Task: estimate the HSE06 ΔSCF on r²SCAN geometries result for an O atom (neighbours Ga at 1.87 Å (which has 4 O), Zn at 2.07 Å (3 O), Zn at 2.09 Å (4 O), Zn at 2.14 Å (5 O); 3.24 Å from the defect) at interstitial H (charge -1; as H on metal; nearest metals Zn at 1.7 Å, In at 1.8 Å, Zn at 2.9 Å, Ga at 3.2 Å and In at 3.4 Å) in amorphous InGaZnO₄ generated with a cooling rate of 270 K/ps (remark: not checked against measurements; a learned potential made the glass; usually not the lowest form at this charge; includes a lasting rearrangement of the glass; without the cell's charged background, about 0.2 eV higher per unit of positive charge).
Answer: ΔBE(O 1s) relative to the O mean in the defect-free film 0.17 eV